Calculated properties

compound, system, method, a-axis length [Å], c [Å]
wurtzite Al0.83Sc0.17N with Ga on 8.33% of the cation sites, "stress-free, one quasi-random Al36Sc8Ga4N48 cell", r2SCAN+rVV10, 3.184, 5.023